## tBuCOOH adsorbed on bare θ-TaN(0001), ending in Ta, coverage 1.12 × 10¹⁴ cm⁻², molecular state
r2SCAN+rVV10 results
remark: the surface is metastable, as it has a lower form; at best metastable, as a reacted form is lower in r2SCAN+rVV10
shortest bond from adsorbate O to surface Ta: 2.11 Å
shortest bond from adsorbate C to surface Ta: 2.20 Å
largest change in C-O bond length on adsorption: 0.321 Å

## EtOH adsorbed on bare Ta(110), coverage 0.81 per nm², intact
r2SCAN+rVV10 results
remark: at best metastable, as a reacted form is lower in r2SCAN+rVV10
shortest bond from adsorbate O to surface Ta: 2.36 Å
largest change in C-O bond length on adsorption: 0.059 Å
largest change in O-H bond length on adsorption: 0.019 Å